{"formula": "hexagonal NbSi₂", "sg": "No. 180", "case": "H bound to the Nb vacancy, H adjacent to 2 Si and 1 Nb", "xc": "r2SCAN meta-GGA", "remark": "not checked against measurements", "binding energy of interstitial H to the vacancy (positive if they attract, without zero-point energy) [eV]": 0.50, "binding energy of interstitial H to the vacancy (positive if they attract, with zero-point energy) [eV]": 0.52}